According to r²SCAN+rVV10 with HSE06 band edges, the MgB₄ (001) [Pnma]/BiCuS₂ (001) [Pnma] interface has a valence offset (film less substrate) of 1.40 eV and a conduction offset (film less substrate) of 0.876 eV.